Q: What does ωB97X-D3(BJ) give for the transition state of the gas-phase insertion MoH2Cp2 + SiCl2 → MoH(SiHCl2)Cp2 (singlet PES)?
A: The Mo-H distance (breaking bond) is 2.64 Å, the Mo-H Mayer bond order (breaking bond) is 0.14, the Mo-Si distance (forming bond) is 2.34 Å, the Mo-Si Mayer bond order (forming bond) is 1.00, the Si-H distance (forming bond) is 1.51 Å and the Si-H Mayer bond order (forming bond) is 0.80.

Q: What does LAK on r2SCAN geometries give for an O atom (bonded to 1 In and 3 Zn; 3.01 Å from the defect) at an O vacancy (charge +2; the missing O was bonded to 3 In and 1 Zn; nearest metals Zn at 2.1 Å, In at 2.4 Å, In at 2.6 Å, In at 2.7 Å and Zn at 2.8 Å) in amorphous indium-zinc oxide (1:1 In:Zn) (remark: such values missed their lab check; a learned potential made the glass)?
A: The quadrupole coupling C_Q of ¹⁷O is 3.80 MHz.

Q: What does PBEsol give for the band of the wag of CH2 bonded to C and Si (one mode per cell) at the reacting site after the step O-H* + Si(nPr)Cl3 → O-Si(nPr)Cl2* + HCl on amorphous SiO2 with 4.1 OH per nm² (1.5 nm² cell) (remark: not checked against measurements; one small patch, and a learned potential made the glass; the product may have lower forms)?
A: The infrared intensity (per cell, field normal to the surface) is 25 km/mol.

Q: What does r2SCAN ΔSCF on r2SCAN+rVV10 geometries give for an S atom (in OS; bonded to O, and to Si of the surface) of reacted SOCl2 (split into OS (on Si) and 2 × Cl (on Si)) on bare Si(100), with buckled dimers (p(2×2)) (coverage 0.85 per nm²) (remark: not checked against measurements; other products may be lower)?
A: The initial-state part of the S 2p3/2 shift (relative to S bonded to O and 2 Cl in gaseous SOCl2) is -3.74 eV.

Task: estimate the HSE06 + Boltzmann transport with a constant mean free path result for Lu₅NiPb₃ (P6₃/mcm, No. 193) (after r2SCAN structural relaxation) (remark: the same calculation in r2SCAN missed its lab check).
Answer: ordinary weak-field Hall coefficient at 295 K (negative if electron-like) (field along a) -6.63 ×10⁻¹⁰ m³/C, ordinary weak-field Hall coefficient at 295 K (negative if electron-like) (field along c) -5.26 ×10⁻¹⁰ m³/C and ordinary weak-field Hall coefficient at 295 K (negative if electron-like) (averaged over directions) -6.18 ×10⁻¹⁰ m³/C

Task: estimate the transition-state theory on rev-vdW-DF2//r2SCAN+rVV10 result for bis(ethylbenzene)molybdenum adsorbed on a full inhibitor layer of acetylacetone (enol) (bound by Hacac + OH* → C5H7O2* + H2O; 3.6 per nm²) on a-Al₂O₃ with an OH site density of 7.2 sites/nm² (supercell area 1.11 nm², p_gas = 10 Pa) (remark: not checked against measurements; crowded by its periodic images; one patch of a glass that a learned potential made; the slab has a lower form; with estimated vibrations).
Answer: log10 of the equilibrium fractional coverage by the intact molecule, ignoring reactions (250 °C) -8.0

Q: What does a collision-limit estimate on PBE0-D3(BJ) give for the gas-phase reaction Hf(NH2)(OMe)3 → Hf(NH2)(OMe)2 + OMe (remark: not checked against measurements)?
A: The log10 of an upper bound on the high-pressure rate constant in s⁻¹ (200 °C) is -32.3, the log10 of an upper bound on the high-pressure rate constant in s⁻¹ (300 °C) is -23.3 and the log10 of an upper bound on the high-pressure rate constant in s⁻¹ (400 °C) is -17.0.

Task: estimate the LAK on r2SCAN geometries result for an O atom (neighbours Ga at 1.91 Å (which has 5 O), Zn at 1.91 Å (4 O), Ga at 1.92 Å (4 O); 3.11 Å from the defect) at an O vacancy (charge +1; the missing O was bonded to 1 In, 1 Ga and 2 Zn; nearest metals Zn at 1.6 Å, Ga at 1.9 Å, Zn at 2.3 Å, In at 3.0 Å and Ga at 3.2 Å) in amorphous InGaZnO₄ (remark: a learned potential made the glass; the structure isn't a minimum in HSE06; this form is never the stable one in HSE06).
Answer: net s spin on the atom (in its PAW sphere) 0.008 electrons and net p spin on the atom (in its PAW sphere) 0.091 electrons

Task: estimate the CCSD(T)//PBE0-D3(BJ) result for the gas-phase reaction [BBr3]2 → 2 BBr3 (remark: not checked against measurements; the dimer is a loose pair).
Answer: dissociation enthalpy at 298 K 11.2 kJ/mol

Q: What does HISS give for a substitutional molybdenum impurity in diamond (C) (total spin moment of 0 μB in the +2 charge state and 1 μB in the +1 charge state) (remark: such values missed their lab check)?
A: The relaxation energy (charge +2, from the geometry of charge +1) is 1.12 eV, the Huang Rhys factor (charge +2, from the geometry of charge +1) is 26, the effective phonon energy (charge +2, along the +2/+1 configuration coordinate) is 42 meV, the relaxation energy (charge +1, from the geometry of charge +2) is 0.67 eV, the Huang Rhys factor (charge +1, from the geometry of charge +2) is 25 and the effective phonon energy (charge +1, along the +2/+1 configuration coordinate) is 27 meV.

Q: What does a mean-field microkinetic model on r2SCAN+rVV10//rev-vdW-DF2 (worse than guessing on published processes) give for thermal ALD of Al3Ti on Al-terminated Al3Ti(110) from Ti(N(CH3)2)3Cp, then AlI3, then H2 (doses: 10 Pa for 2 s then 100 Pa for 10 s then 100 Pa for 10 s, with 5 s purges) (remark: this model missed its lab check; the model has no sink for the precursor's carbon, so any that stays limits growth; saturation is unsure, as dense layers rebuild the surface; etching, with solid AlN favoured; that may be false, as this functional puts deposition too far uphill)?
A: The net Al growth per cycle (400 °C) is -0.63 atoms/nm² and the net Ti growth per cycle (400 °C) is -0.21 atoms/nm².

Q: What does PBEsol on HSE06+D3(BJ) geometries give for the mean line of the regular Mo atoms inside the monolayer MoS2 in a stack of amorphous HfO2 on monolayer MoS2 (remark: one small model of the interface)?
A: The standard deviation over atoms of the initial-state Mo 3d shift is 0.04 eV.